First-principles data

Q: What does LDA give for the (11-20) surface of CdIn4As4Se (R3m) (4.3 Å film)?
A: The electron affinity is 3.93 eV.

Task: estimate the r²SCAN result for the neutral point defect V_Fe in FeRh₂Al₃ (P4/mmm) (24-atom cell, from the pure elements).
Answer: formation energy 0.66 eV